First-principles data

When pyrochlore Lu2V2O7 is calculated with MACE-MPA-0 (machine-learned potential), the atomic volume is 11 A^3/atom.

When Rb2SnH5F [I4mm] (+2.25% uniaxial strain along [100]) is calculated with PET-OMat-S (machine-learned potential), the atomic volume is 19 A^3/atom.